Calculated properties

| formula | system | functional | restoring force on Mg at 125.96 fs [eV/Å] |
|---|---|---|---|
| initially bare MgO(100) surface with O replaced by 2 Cl (5.7 per nm²) | recoil ejection of Mg from the surface, one trajectory with 11.52 eV imparted along the outward normal to Mg lying 1.42 Å below the uppermost atom and held to the surface by 6 Mg-Cl bonds, 1.41 nm² surface cell at 0 K | r2SCAN molecular dynamics | 0.32 |